compound	case	theory	mixing energy relative to isostructural Ga4Te2SeS and Al4Te2SeS sheets [meV/atom]
Ga2Al2Te2SeS	freestanding sheet	DFT-PBEsol	-1.906